Computed values

Cu3FeS4 (P-43m) / r2SCAN / rms atomic displacement of copper per Cartesian direction at 298 K: 0.118 Å / rms atomic displacement of iron per Cartesian direction at 298 K: 0.090 Å / rms atomic displacement of sulfur per Cartesian direction at 298 K: 0.104 Å
Al1 Ga1 Mg1 O4 (P4<sub>1</sub>22) / r2SCAN / rms atomic displacement of magnesium per Cartesian direction at 298 K: 0.064 Å / rms atomic displacement of gallium per Cartesian direction at 298 K: 0.057 Å / rms atomic displacement of aluminum per Cartesian direction at 298 K: 0.056 Å / rms atomic displacement of oxygen per Cartesian direction at 298 K: 0.063 Å
O5 Sr1 V2 (Pmmn) / r²SCAN+U / rms atomic displacement of strontium per Cartesian direction at 298 K: 0.088 Å / rms atomic displacement of vanadium per Cartesian direction at 298 K: 0.072 Å / rms atomic displacement of oxygen per Cartesian direction at 298 K: 0.094 Å
C2 Ca1 O6 Zn1 (R-3) / r2SCAN / rms atomic displacement of calcium per Cartesian direction at 298 K: 0.090 Å / rms atomic displacement of zinc per Cartesian direction at 298 K: 0.087 Å / rms atomic displacement of carbon per Cartesian direction at 298 K: 0.082 Å / rms atomic displacement of oxygen per Cartesian direction at 298 K: 0.101 Å
S8 Ti5 (C2/m) / r2SCAN / rms atomic displacement of titanium per Cartesian direction at 298 K: 0.085 Å / rms atomic displacement of sulfur per Cartesian direction at 298 K: 0.079 Å
Bi1 Ca3 P1 (Pnma) / r²SCAN+rVV10 / rms atomic displacement of calcium per Cartesian direction at 298 K: 0.132 Å / rms atomic displacement of bismuth per Cartesian direction at 298 K: 0.127 Å / rms atomic displacement of phosphorus per Cartesian direction at 298 K: 0.098 Å
Bi1 K1 Te2 (R-3m) / r²SCAN+rVV10 / rms atomic displacement of potassium per Cartesian direction at 298 K: 0.149 Å / rms atomic displacement of bismuth per Cartesian direction at 298 K: 0.124 Å / rms atomic displacement of tellurium per Cartesian direction at 298 K: 0.118 Å
Au1 F6 Zn1 (P2<sub>1</sub>/c) / r2SCAN / rms atomic displacement of zinc per Cartesian direction at 298 K: 0.101 Å / rms atomic displacement of gold per Cartesian direction at 298 K: 0.088 Å / rms atomic displacement of fluorine per Cartesian direction at 298 K: 0.129 Å
ScAlCr2O6 (R3) / r²SCAN+U / rms atomic displacement of scandium per Cartesian direction at 298 K: 0.059 Å / rms atomic displacement of aluminum per Cartesian direction at 298 K: 0.058 Å / rms atomic displacement of chromium per Cartesian direction at 298 K: 0.052 Å / rms atomic displacement of oxygen per Cartesian direction at 298 K: 0.063 Å
F1 Na5 O16 Si4 Tb4 (I-4) / r2SCAN / rms atomic displacement of sodium per Cartesian direction at 298 K: 0.128 Å / rms atomic displacement of terbium per Cartesian direction at 298 K: 0.066 Å / rms atomic displacement of silicon per Cartesian direction at 298 K: 0.066 Å / rms atomic displacement of oxygen per Cartesian direction at 298 K: 0.090 Å / rms atomic displacement of fluorine per Cartesian direction at 298 K: 0.102 Å
MgH2Se2O8 (P21/c) / r2SCAN / rms atomic displacement of magnesium per Cartesian direction at 298 K: 0.101 Å / rms atomic displacement of hydrogen per Cartesian direction at 298 K: 0.182 Å / rms atomic displacement of selenium per Cartesian direction at 298 K: 0.097 Å / rms atomic displacement of oxygen per Cartesian direction at 298 K: 0.131 Å
Ni1 O4 W1 (P2/c) / r²SCAN+U / rms atomic displacement of nickel per Cartesian direction at 298 K: 0.067 Å / rms atomic displacement of tungsten per Cartesian direction at 298 K: 0.056 Å / rms atomic displacement of oxygen per Cartesian direction at 298 K: 0.073 Å
CmTeCl (P4/nmm) / r²SCAN+rVV10 / rms vibrational amplitude of curium atoms along a single axis at 298 K: 0.088 Å / rms atomic displacement of tellurium per Cartesian direction at 298 K: 0.088 Å / rms atomic displacement of chlorine per Cartesian direction at 298 K: 0.096 Å
Ca2B2O5 (P212121) / r2SCAN / rms atomic displacement of calcium per Cartesian direction at 298 K: 0.083 Å / rms atomic displacement of boron per Cartesian direction at 298 K: 0.081 Å / rms atomic displacement of oxygen per Cartesian direction at 298 K: 0.095 Å
Fe1 Sb1 Se1 (P2<sub>1</sub>/c) / r2SCAN / rms atomic displacement of iron per Cartesian direction at 298 K: 0.057 Å / rms atomic displacement of antimony per Cartesian direction at 298 K: 0.063 Å / rms atomic displacement of selenium per Cartesian direction at 298 K: 0.061 Å
Cs1 P7 (Pbcm) / r²SCAN+rVV10 / rms atomic displacement of cesium per Cartesian direction at 298 K: 0.170 Å / rms atomic displacement of phosphorus per Cartesian direction at 298 K: 0.149 Å
Cu7 La1 O12 (Im-3) / r2SCAN / rms atomic displacement of lanthanum per Cartesian direction at 298 K: 0.059 Å / rms atomic displacement of copper per Cartesian direction at 298 K: 0.058 Å / rms atomic displacement of oxygen per Cartesian direction at 298 K: 0.071 Å
Cd4 S1 Se2 Te1 (I-42m) / r²SCAN+rVV10 / rms atomic displacement of cadmium per Cartesian direction at 298 K: 0.146 Å / rms atomic displacement of tellurium per Cartesian direction at 298 K: 0.129 Å / rms atomic displacement of selenium per Cartesian direction at 298 K: 0.127 Å / rms atomic displacement of sulfur per Cartesian direction at 298 K: 0.125 Å
Ba3 S7 Zr2 (P4<sub>2</sub>/mnm) / r²SCAN+rVV10 / rms atomic displacement of barium per Cartesian direction at 298 K: 0.130 Å / rms atomic displacement of zirconium per Cartesian direction at 298 K: 0.091 Å / rms atomic displacement of sulfur per Cartesian direction at 298 K: 0.134 Å
Mg2Pt (I4/mcm) / r2SCAN / rms atomic displacement of magnesium per Cartesian direction at 298 K: 0.103 Å / rms atomic displacement of platinum per Cartesian direction at 298 K: 0.082 Å
Ti2Pd2InSb (I-42d) / r2SCAN / rms atomic displacement of titanium per Cartesian direction at 298 K: 0.075 Å / rms atomic displacement of palladium per Cartesian direction at 298 K: 0.076 Å / rms atomic displacement of indium per Cartesian direction at 298 K: 0.077 Å / rms atomic displacement of antimony per Cartesian direction at 298 K: 0.075 Å
Ba2 Co1 O6 Sb1 (I4/mmm) / r²SCAN+U / rms atomic displacement of barium per Cartesian direction at 298 K: 0.072 Å / rms atomic displacement of cobalt per Cartesian direction at 298 K: 0.073 Å / rms atomic displacement of antimony per Cartesian direction at 298 K: 0.052 Å / rms atomic displacement of oxygen per Cartesian direction at 298 K: 0.083 Å
CaO2 (Immm) / r2SCAN / rms atomic displacement of calcium per Cartesian direction at 298 K: 0.082 Å / rms atomic displacement of oxygen per Cartesian direction at 298 K: 0.095 Å
C2 Cu1 Rb1 (P4<sub>2</sub>/mmc) / r2SCAN / rms atomic displacement of rubidium per Cartesian direction at 298 K: 0.195 Å / rms atomic displacement of copper per Cartesian direction at 298 K: 0.182 Å / rms atomic displacement of carbon per Cartesian direction at 298 K: 0.174 Å
pyrochlore Lu<sub>2</sub>Ru<sub>2</sub>O<sub>7</sub> / r2SCAN / rms atomic displacement of lutetium per Cartesian direction at 298 K: 0.075 Å / rms atomic displacement of ruthenium per Cartesian direction at 298 K: 0.051 Å / rms atomic displacement of oxygen per Cartesian direction at 298 K: 0.073 Å
Al8 Fe4 Hf1 (I4/mmm) / r2SCAN / rms atomic displacement of hafnium per Cartesian direction at 298 K: 0.073 Å / rms atomic displacement of iron per Cartesian direction at 298 K: 0.061 Å / rms atomic displacement of aluminum per Cartesian direction at 298 K: 0.073 Å
η-W<sub>6</sub>Co<sub>6</sub>C / r2SCAN / rms atomic displacement of tungsten per Cartesian direction at 298 K: 0.056 Å / rms atomic displacement of cobalt per Cartesian direction at 298 K: 0.063 Å / rms atomic displacement of carbon per Cartesian direction at 298 K: 0.062 Å
Sr3Si2B6O16 (P-1) / r2SCAN / rms atomic displacement of strontium per Cartesian direction at 298 K: 0.083 Å / rms atomic displacement of silicon per Cartesian direction at 298 K: 0.064 Å / rms atomic displacement of boron per Cartesian direction at 298 K: 0.070 Å / rms atomic displacement of oxygen per Cartesian direction at 298 K: 0.082 Å
Se1 Te1 W1 (P-6m2) / r²SCAN+rVV10 / rms atomic displacement of tungsten per Cartesian direction at 298 K: 0.070 Å / rms atomic displacement of tellurium per Cartesian direction at 298 K: 0.075 Å / rms atomic displacement of selenium per Cartesian direction at 298 K: 0.076 Å
CaFe2(P2O7)2 (P-1) / r²SCAN+U / rms atomic displacement of calcium per Cartesian direction at 298 K: 0.118 Å / rms atomic displacement of iron per Cartesian direction at 298 K: 0.074 Å / rms atomic displacement of phosphorus per Cartesian direction at 298 K: 0.071 Å / rms atomic displacement of oxygen per Cartesian direction at 298 K: 0.097 Å
Ba2HfSnO6 (Fm-3m) / r2SCAN / rms atomic displacement of barium per Cartesian direction at 298 K: 0.076 Å / rms atomic displacement of hafnium per Cartesian direction at 298 K: 0.052 Å / rms atomic displacement of tin per Cartesian direction at 298 K: 0.049 Å / rms atomic displacement of oxygen per Cartesian direction at 298 K: 0.086 Å
B1 Ca1 Lu1 O4 (Pnma) / r2SCAN / rms atomic displacement of calcium per Cartesian direction at 298 K: 0.079 Å / rms atomic displacement of lutetium per Cartesian direction at 298 K: 0.069 Å / rms atomic displacement of boron per Cartesian direction at 298 K: 0.075 Å / rms atomic displacement of oxygen per Cartesian direction at 298 K: 0.088 Å